Simulation summary

Calculations on yttrium gold selenide (Y₆AuSe₅) [C2/m] with HSE06 yield a D(E) averaged from about 0.4 eV below to about 0.4 eV above EF of 0.286 states/eV per atom.
Calculations on a neutral Rh-on-Mo antisite in Mo₂RhPt intermetallic [P4/mmm] (32 atoms per supercell) with r2SCAN+SOC yield a D(E) averaged from about 0.4 eV below to about 0.4 eV above EF of 0.737 states/eV per atom.
Calculations on Hf replacing Y (next to 4 Al and 4 Zn) in Y₄ZnAl₃ intermetallic [P4/mmm] (x_Hf = 6.25%) with r2SCAN yield a length of lattice vector a of 3.473 Å, a c-axis lattice parameter of 15.18 Å, an average nearest-neighbor distance at the 8-coordinate dopant site of 2.862 Å and a change in average atomic volume of -1.380 %.
Calculations on Ni₅SiAs [P4/mmm] with r2SCAN yield a D(E) averaged from about 0.4 eV below to about 0.4 eV above EF of 0.521 states/eV per atom.
With HSE06, we obtain for the (10-10) facet of Au₇Ag₂ intermetallic [P-31m] (8.6 Å thick film) (remark: doubtful) a D(E) averaged from about 0.2 eV below to about 0.2 eV above EF of 0.167 states/eV per atom.
Calculations on Ba₂AuO₂Cl [R-3m] with HISS yield a mean atomic volume of 25.8 Å3/atom.
With r2SCAN, we obtain for a (10-10) slab of Mg₂Eu intermetallic (≈11 Å thick, Eu → Sr substitution at the outermost Eu sites) an electron work function of 2.79 eV.
With r2SCAN+rVV10, we obtain for Zn replacing B in lithium tetracyanoborate [P-43m] (on 1 of 4 sublattice sites) a substitution energy of 4.88 eV.